1. La₃AsOS₂ [C2/m]: r2SCAN (remark: doubtful) harmonic mean of the directional hole effective masses 1.748 m₀
2. Ca₂Ti₂SnO₈ (calcium titanium tin oxide) [C2/m], +3% axial strain in the [001] direction: LDA harmonic mean of the directional hole effective masses 2.429 m₀
3. silver metasilicate [P2₁2₁2₁], -0.8% axial strain in the [010] direction: r2SCAN harmonic mean of the directional hole effective masses 2.101 m₀, strain energy per atom 0.125 meV atom⁻¹, longitudinal stress in uniaxial tension (+) or compression (−) -0.310 GPa
4. Zr₂TiS₃Se₃ [R3]: vdW-DF3-opt2 (remark: doubtful: the gap is so narrow that the bands may be inverted) harmonic mean of the directional hole effective masses 0.233 m₀
5. GaNF [C2/m]: rVV10 (remark: doubtful) harmonic mean of the directional hole effective masses 2.324 m₀
6. C₆H₅IN₂ [P-1]: r2SCAN+D3(BJ) (remark: doubtful) harmonic mean of the directional hole effective masses 3.416 m₀
7. CsGaSe3 [Cc], +1.5% shear strain between [100] and [010]: PBEsol harmonic mean of the directional hole effective masses 1.279 m₀, strain energy per atom 0.192 meV atom⁻¹, tangential stress 0.123 GPa
8. CO [Pnma], at 1 GPa: LDA (remark: doubtful) harmonic mean of the directional hole effective masses 4.122 m₀
9. PbMg₂SeTe₂ [Cm]: OFR2 harmonic mean of the directional hole effective masses 0.696 m₀
10. MgZn4SSe4 [R3m], +1.5% biaxial strain in the (10-10) plane, other dimensions held: r2SCAN harmonic mean of the directional hole effective masses 0.389 m₀, strain energy per atom 4.417 meV atom⁻¹, mean in-plane stress (negative in compression) 2.134 GPa
11. InBr₂I [P6₃/mmc]: MVS harmonic mean of the directional hole effective masses 1.457 m₀
12. trirutile magnesium tantalate, under biaxial strain of -4.5% in the (001) plane: LDA harmonic mean of the directional hole effective masses 1.736 m₀
13. thiourea (CH₄N₂S) phase VI, at 1 gigapascals: r2SCAN+D3(BJ) harmonic mean of the directional hole effective masses 1.883 m₀
14. Tl₂O₂ClBr [Pmm2]: HSE06+D3 (remark: doubtful) harmonic mean of the directional hole effective masses 1.065 m₀
15. α-magnesium sesquicarbide: PBEsol (remark: doubtful) harmonic mean of the directional hole effective masses 1.260 m₀
16. C₁₅H₇Cl₂N₄O₂ [P2₁/c], at 1 gigapascals: LDA harmonic mean of the directional hole effective masses 0.999 m₀
17. InGaS₃ (indium gallium sulfide) [Cmc2₁], biaxially strained by +2.4% in the (010) plane, cell otherwise fixed: rev-vdW-DF2 harmonic mean of the directional hole effective masses 0.826 m₀, strain energy per atom 10.00 meV atom⁻¹, mean in-plane stress (negative in compression) 2.974 GPa
18. germanium diselenide [I-42d], biaxially strained by +2.4% in the (001) plane, cell otherwise fixed: LAK harmonic mean of the directional hole effective masses 0.582 m₀, strain energy per atom 3.914 meV atom⁻¹, mean in-plane stress (negative in compression) 0.917 GPa
19. CuGaCl₃Br [P1]: PBEsol (remark: doubtful) harmonic mean of the directional hole effective masses 3.139 m₀, ν_VRH 0.183
20. SbNO [Cc]: mTASK harmonic mean of the directional hole effective masses 3.103 m₀
21. Cs3KRb2O6 [Imm2], +1.2% biaxial strain in the (001) plane: PBEsol harmonic mean of the directional hole effective masses 2.018 m₀, strain energy per atom 0.834 meV atom⁻¹, mean in-plane stress (negative in compression) 0.618 GPa
22. C₆H₉BrN₂Se₂ [C2/c]: HSE06+D3 (remark: doubtful) harmonic mean of the directional hole effective masses 3.047 m₀
23. lithium aluminum selenide [R3m]: r2SCAN harmonic mean of the directional hole effective masses 0.736 m₀
24. boron selenide [P3₁21]: r2SCAN harmonic mean of the directional hole effective masses 2.002 m₀
25. HgPbSe (mercury lead selenide) [P3m1]: r2SCAN harmonic mean of the directional hole effective masses 0.636 m₀, polycrystalline shear modulus in the Voigt-Reuss-Hill approximation 8.24 GPa, Hill-averaged Young's modulus 21.83 GPa, c11 45.84 GPa, c12 20.15 GPa
26. Pb₂Zn₂S₃Te [Amm2]: r2SCAN harmonic mean of the directional hole effective masses 0.571 m₀
27. C₄H₆I₂N₂Zn [Cmcm], at 2 gigapascals: rVV10 (remark: doubtful) harmonic mean of the directional hole effective masses 0.857 m₀
28. Pb₃BeS₄ (lead beryllium sulfide) [P4/mmm]: r2SCAN harmonic mean of the directional hole effective masses 0.259 m₀
29. sodium bismuth titanate [C2/c]: r2SCAN (remark: doubtful) harmonic mean of the directional hole effective masses 4.220 m₀
30. cesium hexafluoroiodate(V) [R-3]: r2SCAN (remark: doubtful) harmonic mean of the directional hole effective masses 4.295 m₀
31. CuNCO [P21/m], +1.5% biaxial strain in the (001) plane: LDA (remark: doubtful) harmonic mean of the directional hole effective masses 1.823 m₀
32. NaNCO [R3m], under biaxial strain of +2.4% in the (0001) plane: PBEsol harmonic mean of the directional hole effective masses 2.549 m₀, strain energy per atom 1.629 meV atom⁻¹, mean in-plane stress (negative in compression) 0.879 GPa